Computed values

crystal	case	functional	remark	reactive adsorption energy relative to the gas-phase molecule (negative = exothermic) [eV]
Zr(NMe2)4 adsorbed on amorphous SiO2 with 4.1 OH per nm²	coverage 0.69 per nm², reacted: ZrC8H26N4 (with H2 from the surface, on O)	HSE06-D3//r2SCAN+rVV10	the same calculation in r2SCAN+rVV10 missed its lab check; one small patch, and a learned potential made the glass; the surface is metastable, as it has a lower form; other products may be lower	-3.57
NF₃ adsorbed on Si(100)-(2×1) with one NH₂ and one H per dimer, all NH₂ on the same side of the row	coverage 0.85 per nm², reacted: split into N (on Si) and 3 × F (on Si), 3 F-N bonds opened	HSE06-D3//r2SCAN+rVV10	not checked against measurements; other products may be lower	-10.74